First-principles data

Formula & System & Method & Remark & Result \\
\hline
substitutional W on one Al site 2.9 Å below the Al-terminated NiAl(100) surface & - & rev-vdW-DF2 & this method missed its lab check on pure metals; the clean slab may be magnetic & formation energy of substitutional W on the Al site (referenced to the elemental solids) 2.32 eV \\
CHCCHCC* → CCCHCC* + H* on O-precovered Al/Co-terminated CoAl(110) (4.4 O/nm²) & periodic surface cell of 0.91 square nanometres & optB88-vdW//rev-vdW-DF2 & not checked against measurements; the layer rearranges into a lower form than its reference & ΔE_rxn (species adsorbed separately) -0.31 eV \\
SiO2(101) (α-cristobalite, 4.9 single silanols/nm²) & band of the Si-O stretch of O bonded to Hf and Si (mixed with the Hf-O stretch of O bonded to Hf and Si; one mode per cell) at the reacting site after the step O-Hf(OMe)3* + H2O → O-Hf(OH)(OMe)2* + MeOH (earlier: Hf(OMe)4 monomer binds at O-H and loses OMe as MeOH), slab model with a cell area of 1.6 nm² & r2SCAN+rVV10 & such values missed their lab check in r2SCAN+rVV10; the product may have lower forms & harmonic vibrational frequency 1042 cm⁻¹; harmonic frequency with H replaced by D 1040 cm⁻¹ \\
the reaction MoBr4* + SiH3* → MoBr3* + SiH3Br* on Si-terminated Mo5Si3(110) & - & r2SCAN+rVV10//rev-vdW-DF2 & the same calculation in rev-vdW-DF2 missed its lab check; close to its periodic image, so may depend on the cell's size & activation barrier with respect to the separately adsorbed reactants 1.20 eV \\
4H-silicon carbide & cadmium replacing silicon, 4H host, h site of the Si sublattice, +1 charge state, spin-3/2, near-C3v symmetry & PBEsol on HSE06 geometries & - & integrated spin density summed over all C sites 2.55 electrons; integrated spin density summed over all Cd sites 0.21 electrons; integrated spin density summed over all Si sites 0.24 electrons \\
Si(100)-(2×1)-H phase with all dimers doubly occupied as H–Si–Si–H & band of the Si-H stretch of SiH bonded to three Si (the lower in wavenumber of 2 such; one mode per cell) at the reacting site after the step Si-H* + Hf(NEt2)4 → Si-Hf(NEt2)3* + HNEt2, slab model with a cell area of 1.2 nm² & r2SCAN+rVV10 & not checked against measurements; the product may have lower forms & out-of-plane IR intensity per cell 13 km/mol \\
gaseous TeMe(NEt2)⁻ & doublet, in loosely held pieces, anion of: (diethylamido)(methyl)tellurium & ωB97X-D3(BJ) & - & net Hirshfeld charge on the Te atom -0.62 e; Hirshfeld spin population on the Te atom 0.03 \\
amorphous InGaZnO4 (cooled at 270 K/ps) & O atom (neighbours Zn at 2.00 Å (which has 4 O), In at 2.10 Å (6 O), In at 2.22 Å (6 O), In at 2.22 Å (6 O)), defect-free, quenched sample 6, 1 eV broadening, energy scale calibrated to ZnO's measured peak & r2SCAN with a full core hole & not checked against measurements; a learned potential made the glass & O K-edge XANES peak height (absolute cross section, peak 1 of 2) 1.39 Mb; σ_abs at O K-edge peak 2 of 2 0.80 Mb \\
single nickel atom on the (110) face of niobium & - & RPBE & the same calculation in r2SCAN+rVV10 missed its lab check on metal adatoms & adatom adsorption energy, E_ads = E(slab+atom) − E(slab) − E(atom) -4.142 eV \\
hydroxylated monoclinic HfO2(-111) surface (2.3 terminal OH/nm², 2.3 bridging OH/nm²) & surface O atom (bonded to 3 Hf, and to S of the adsorbate; 1.0 Å below the adsorbate-free surface's top heavy atom) beside intact adsorbed SO2, surface coverage 0.76 nm⁻² & r2SCAN on r2SCAN+rVV10 geometries & - & atoms-in-molecules (AIM) charge on O in the ground state -1.33 e; QTAIM charge of O in the presence of the core hole, including the hole's charge -0.81 e \\
hydroxylated m-ZrO2(-111) with 4.5 bridging OH/nm² & band of the symmetric Hf-O stretch of O bonded to Hf and Zr (mixed with the Zr-O stretch of O bonded to Hf and Zr; antisymmetric Zr-O stretch of O bonded to Hf and three Zr; one mode per cell) at the reacting site after the step O-H* + O-HfCl3* → (O)2HfCl2* + HCl (earlier: HfCl4 binds at O-H and loses Cl as HCl), slab model with a cell area of 1.3 nm² & DFT-PBEsol & such values missed their lab check in r2SCAN+rVV10; the product may have lower forms & harmonic vibrational frequency 601 cm⁻¹ \\
interstitial In near the interface of amorphous SiO2 on amorphous InGaZnO4 (model 2) & 3.7 Å into the amorphous SiO2 from interface 2, bonded to 4 O at charge +3, bonded to 1 O at charge +1 & DFT-r2SCAN & one site in one model; one charge is only metastable; includes a wider rearrangement of the stack; not converged with the cell's size; an unsure charge correction; the same calculation in HSE06 missed its lab check & (+3/+2) charge transition level above the VBM of amorphous InGaZnO4 2.26 eV; (+3/+1) charge transition level above the VBM of amorphous InGaZnO4 1.70 eV \\